Measurements on YCo5 (P6/mmm) find a density of 7.58 g/cm³ (CaCu5 type) and a = 4.935, c = 3.964 Å (CaCu5 type). According to PBEsol, CaCu5-type YCo₅ has a density of 8.099 g/cm³, a mean distance to the nearest neighbour of 2.460 Å, a lattice constant a of 4.829 Å, a lattice constant c of 3.894 Å and a mean distance from the Y site to its 18 nearest neighbours of 2.997 Å.
At the LDA level, K2 Se3 in No. 36 (-3% isotropic strain within the (010) plane) (remark: without LO-TO splitting) shows a highest zone-center phonon of 237 cm-1.
According to HSE06, a nanosheet of ordered Sn₀.₅Si₀.₂₅Ge₀.₂₅Se₂ (biaxially strained in plane by +1.2%) has a theoretical band gap of 0.76 eV.
According to r²SCAN, GdScSi4 in I-4m2 (on the lattice of GdYSi4) has a magnetic moment of 1.15 μB/atom.